First-principles data

Q: What does r²SCAN molecular dynamics give for the recoil ejection of SiI from the surface of H-passivated Si(100)-2×1 (one H on every dimer atom) after H-to-I exchange at an areal density of 0.8 nm⁻² (single trajectory, recoil energy 33.0 eV, whole SiI group kicked along the outward surface normal, 3 Si–Si bonds to the surface, group's Si atom 2.29 Å below the topmost atom, 1.18 nm² cell, 0 K)?
A: The net rise of the SiI over the first 8.33 fs is 0.530 Å, the net rise of the SiI over the first 16.8 fs is 1.06 Å, the net rise of the SiI over the first 25.36 fs is 1.57 Å, the net rise of the SiI over the first 34.02 fs is 2.07 Å, the net rise of the SiI over the first 42.8 fs is 2.57 Å and the net rise of the SiI over the first 51.72 fs is 3.07 Å.